DFT results

Cs2N3Br (space group P4/mbm), neutral Br vacancy, 24-atom cell, from the pure elements by r2SCAN meta-GGA -> defect formation energy 4.55 eV
triclinic Zr3Pd4Sb4 (space group P1, no. 1), V_Zr× (8-fold site), relative to the pure elements, supercell of 33 atoms by HSE06 hybrid DFT (remark: doubtful: it includes the strain energy of another functional's geometry) -> defect formation energy 2.87 eV
trigonal Rb2KRhCl6 (space group P-3m1, no. 164), Rh_i×, relative to the pure elements, supercell of 30 atoms by r2SCAN meta-GGA -> defect formation energy 2.84 eV
orthorhombic VW2Si6 (space group C222, no. 21), Vac_V×, relative to the pure elements, supercell of 36 atoms by DFT (PBEsol) -> defect formation energy 3.09 eV